First-principles data

| Compound | Symmetry | Functional | R at λ = 450 nm [%] | R at λ = 550 nm [%] | R at λ = 633 nm [%] | R at λ = 650 nm [%] |
|---|---|---|---|---|---|---|
| Sr2Al3Ge | Pmm2 | r²SCAN | 42 | 47 | 45 | 44 |